First-principles data

ordered Hf₀.₅Zr₀.₅O₂ [Pc, monoclinic], vacancy on the O sublattice paired with a H interstitial, chemically ordered alloy, most stable configuration at every charge state
functional: HSE06 hybrid DFT
remark: the supercell may bias an open shell's anisotropy; not checked against measurements
lowest principal elastic dipole moment at charge -2 and E_F = E_v (positive sign: defect expands the lattice): -4.0 eV
P_2 (principal elastic dipole components ordered P_1 ≤ P_2 ≤ P_3, positive = expansive), q = -2, E_F = E_VBM: 2.1 eV
maximum principal elastic dipole, charge -2, E_F − E_VBM = 0 (positive for expansion): 11.4 eV

additional F atom in a-TiSi, single-cell value, site of lowest energy, neighbors Ti (2.07 Å), Ti (2.12 Å), Ti (2.13 Å), Ti (2.16 Å)
functional: r2SCAN meta-GGA
remark: a most stable site has a host atom moved to another place, and a lower one may have been missed; a learned potential made the glass
F Bader charge: -0.86 e
rough estimate of the partial volume of fluorine: 7.4 Å³
largest shift in a host atom's position (one silicon atom): 1.89 Å

a-In-Ga-O (cation ratio In:Ga = 1:1), Ga atom (bonded to 4 O at 1.81 to 1.97 Å), defect-free, melt-quenched sample 3
functional: LAK on r2SCAN geometries
remark: such values missed their lab check; a learned potential made the glass
nuclear quadrupole coupling constant C_Q of ⁷¹Ga: 29.8 MHz

(101)-oriented α-cristobalite SiO₂ with a single-silanol surface concentration of 4.9 × 10¹⁴ cm⁻², O atom (in a molecule with no bond to the surface; bonded to C and Si; accepting an H bond from O) of intact adsorbed SiMe3(OEt), areal coverage of 0.61 per square nanometer
functional: r2SCAN ΔSCF on r2SCAN+rVV10 geometries
remark: its lab check passed, but had no case like this
O 1s XPS peak position on a binding-energy scale zeroed at the adsorbate-free surface's vacuum level and calibrated with one measured line: 537.76 eV
ΔBE(O 1s) vs. the substrate peak: -0.22 eV
O 1s BE shift from the substrate line (initial-state part only): -0.07 eV
ΔBE_final(O 1s) vs. substrate peak: -0.15 eV

clean Ru(0001) surface, reaction Hhfac → hfac* + H* (by O-H scission; Hhfac = hexafluoroacetylacetone (enol)), 1.01 nm² of surface per supercell
functional: r2SCAN+rVV10
remark: not checked against measurements
reaction energy from the separated reactants to the adsorbed products, with the surface annealed: -3.21 eV

aqueous oxidation of the Si-Si bond of SiH(OH)-Si on an edge of a ten-atom cage cut from silicon and capped with H, as on a (100) face (a cluster model of silicon) by peracetic acid, stepwise oxidative pathway, 1 M etchant, 3 added explicit waters
functional: ωB97M-V/C-PCM//B3LYP-D4
remark: this method missed its lab check; the change with temperature is unreliable; a lower path may exist
log10 of the per-bond transition state theory rate in s⁻¹ at 80 °C in 1 M etchant: -2.0

tetragonal (P42/nmc) Hf0.5Zr0.5O2 with Cd on 6.25% of the cation sites and compensating vacancies on 3.12% of the O sites, stress-free, one quasi-random Hf15Zr15Cd2O62 cell
functional: r2SCAN+rVV10
remark: the tetragonal cell is distorted, and is tetragonal only on average
average Born effective charge of Cd: 2.59 e
average Born effective charge of Hf: 5.23 e
average Born effective charge of Zr: 5.32 e
average Born effective charge of O: -2.64 e

COH* → CO* + H* on Mo(110)
functional: optB88-vdW//rev-vdW-DF2
remark: not checked against measurements
ΔE_rxn (species adsorbed separately): -0.87 eV

SiH2(NMe2)2 adsorbed on Si0.5Ge0.5(100)-(2×1), with one H on each dimer atom, coverage 0.82 per nm², intact
functional: r2SCAN+rVV10
remark: one random arrangement of the alloy
substrate deformation energy E_def,sub: 0.01 eV
distortion energy of the adsorbate, E_dist,ads: 0.01 eV
E_int between the deformed adsorbate and surface: -0.53 eV
nonlocal dispersion contribution to the adsorption energy: -0.40 eV

interstitial O in amorphous InGaZnO4 of low density (4.75 g/cm³), at a site where it rests at charge 0 as a peroxide ion, with O bonded to Ga at 1.90 Å, Ga at 1.95 Å, and O bonded to Zn at 2.07 Å, In at 2.33 Å, Fermi level at the conduction band minimum, against ½O2
functional: HSE06 hybrid DFT
remark: a learned potential made the glass; not checked against measurements, and a related check on crystals missed; one site in one model
defect formation energy, q = 0: 1.01 eV
defect formation energy, q = -2: -1.11 eV

4H-SiC, N interstitial paired with an O interstitial, 4H polytype, charge -1, Cs symmetry, atom: the defect's N, with 1 C and 2 Si as neighbours
functional: r2SCAN meta-GGA
on-site force constant along the stiffest axis (all other atoms fixed): 62.9 eV/Å²
second-largest eigenvalue of the single-atom Hessian (all other atoms frozen): 35.0 eV/Å²
minimum principal value of the onsite force-constant tensor Φ_ii (all other atoms clamped): 5.68 eV/Å²

atomic Cl adsorbed on Ir(111), with a quarter layer of O in fcc hollows (2×2), surface concentration 0.98E14 cm-2
functional: RPBE
shortest Cl-Ir bond length between adsorbate and surface: 2.33 Å